Within DFT-PBEsol, SnGe7S2Se6 (Pm, monoclinic) (+1.6% (001) biaxial strain) is found to have a CBM effective mass of 0.27 m0.
AlGa2ScO6 (R3, rhombohedral) (biaxially strained by -2.25% in the (0001) plane, cell otherwise fixed) was studied in DFT-PBE, where its CBM effective mass equals 0.41 m0.
GaIn3O6 (R3, rhombohedral) (+1.5% (0001) biaxial strain) was studied in PBE+D3, where its CBM effective mass equals 0.16 m0.
Within PBE+D3(BJ), MoW3S6Se2 (P3m1, trigonal) is found to have a CBM effective mass of 0.68 m0.
NbTa3N4O4 (Cm, monoclinic) (biaxially strained by -3% in the (100) plane, cell otherwise fixed) was studied in GLLB-SC (remark: doubtful), where its CBM effective mass equals 0.75 m0.
HgZnS2 (P3m1) was studied in DFT (LDA), where its CBM effective mass equals 0.06 m0.
Within DFT-PBE, La2MgO4 (I4/mmm, tetragonal) (+2.4% axial strain in the [110] direction) is found to have a CBM effective mass of 0.58 m0.
AlInCu2Te4 (I-4, tetragonal) (+2.4% axial strain in the [110] direction) was studied in r2SCAN+rVV10 (remark: doubtful), where its CBM effective mass equals 0.22 m0.
Within revPBE+D3(BJ), cinnabar (HgS) (-1% (0001) biaxial strain) is found to have a CBM effective mass of 0.64 m0. Experiment gives unstrained HgS (sphalerite, F-43m) an electron mass of 0.045 m_e.
SnGe3Si2N8 (Pm, monoclinic) was studied in TPSS, where its CBM effective mass equals 0.30 m0.
HgAg2GeS4 (I-4, tetragonal) was studied in DFT-PBEsol, where its CBM effective mass equals 0.06 m0.
CsKH6SnO6 (R3) was studied in DFT-PBE, where its CBM effective mass equals 0.45 m0.